First-principles data

According to DFT (r2SCAN), ordered Zr2In0.5Al0.5C in P-6m2, hexagonal has a nearest-neighbour Zr–C distance of 2.29 Å, a nearest-neighbour Zr–Al distance of 3.06 Å and a nearest-neighbour Zr–In distance of 3.18 Å.
According to r2SCAN+rVV10 shifted to the HSE06 gap, C8H16Au2N8Pt in P-1, triclinic has a refractive index extrapolated to infinite wavelength of 1.89, a high-frequency dielectric constant ε∞ of 3.59, a refractive index at a wavelength of 589 nm of 2.02, an optical anisotropy Δn in the long-wavelength limit of 0.315, a birefringence value (Δn) at λ = 589 nm of 0.560 and a photon energy hν at the 1 per micron onset of direct absorption of 2.76 eV.
At the DFT (r2SCAN) level, TiCuKSeS2 in P2_1/m, monoclinic shows a DOS at EF of 0.078 per eV per atom.
According to DFT (r2SCAN), Ir5Mg2GeB2 in P4/mbm, tetragonal has an Ir 5d PDOS at EF (states/eV/Ir atom) of 0.14, a Ge 4s PDOS at EF (states/eV/Ge atom) of 0.010, a Ge 4p PDOS at EF (states/eV/Ge atom) of 0.070 and a B 2p PDOS at EF (states/eV/B atom) of 0.063.
At the DFT (r2SCAN) level, ScAg2YO4 in P-3m1, trigonal shows a silver 4d occupation number per atom of 9.7, a barycentre of the filled part of the Ag 4d band referenced to the valence band edge Ev of -2.65 eV, an yttrium 4d occupation number per atom of 1.2, a barycentre of the filled part of the Y 4d band referenced to the valence band edge Ev of -3.04 eV, a scandium 3d occupation number per atom of 1.2 and a barycentre of the filled part of the Sc 3d band referenced to the valence band edge Ev of -3.02 eV.
According to r2SCAN+U, CuCaAs2O7 in P2_1/c, monoclinic has an E_hull of 8 meV/atom and a mass density of 4.30 g/cc.
According to r2SCAN+rVV10, C20H12Br2N2 in P-1, triclinic has a conduction-band density-of-states effective mass of 11 mₑ, an effective conduction band density of states (300 K) of 9e+20 cm^-3, an energy difference between the first and second conduction bands of 0.04 eV, a hole effective mass of 3.5 mₑ, a valence band DOS mass of 3.3 mₑ and an effective DOS Nv (T = 300 K) of 1.5e+20 cm^-3.
According to DFT (r2SCAN), Al2AsP in I-42d has a basal-plane hole effective mass of 0.57 mₑ and a mh* (∥ c) of 0.57 mₑ.